Calculated properties

4H-silicon carbide [P63mc], palladium-on-carbon substitution (Pd(C)), 4H, C(h) site, neutral defects at 1×10²⁰ cm⁻³, directionally averaged by HSE06 (partly with r2SCAN force constants) + T-matrix and Boltzmann transport (remark: the same calculation in r2SCAN missed its lab check; from a small supercell, whose images affect the defect strongly) => decrease in the lattice contribution to the thermal conductivity at 300 K 70 %, increase in inverse thermal conductivity at 300 K 5.0 m K/kW
cubic boron nitride, interstitial magnesium atom (Mg(i)), N_defect = 1E+20 cm-3, zero defect charge by r2SCAN + T-matrix and Boltzmann transport (remark: this method missed its lab check) => decrease in the lattice contribution to the thermal conductivity at 300 K 70 %, increase in inverse thermal conductivity at 300 K 2.8 m K/kW
wurtzite AlN [P63mc], Ru on Al's site, charge -2, 3 unpaired electrons, no free-carrier scattering, 1e20 defects/cm³, averaged over directions by PBEsol (partly with r2SCAN force constants) + T-matrix and Boltzmann transport (remark: the same calculation in r2SCAN missed its lab check on dopants that give free carriers; the defect's scattering is probably a little low; leaves out scattering by the defect's spin or reorientation) => decrease in the lattice contribution to the thermal conductivity at 300 K 69 %, increase in inverse thermal conductivity at 300 K 7.1 m K/kW
cubic aluminum antimonide, oxygen-on-antimony substitution (O(Sb)), charge state +1, off-center O, free-carrier scattering neglected, defect concentration 1×10²⁰ cm⁻³ by PBEsol (partly with r2SCAN force constants) + T-matrix and Boltzmann transport (remark: the same calculation in r2SCAN missed its lab check on dopants that give free carriers; the defect's scattering is probably a little low) => decrease in the lattice contribution to the thermal conductivity at 300 K 74 %, increase in inverse thermal conductivity at 300 K 68 m K/kW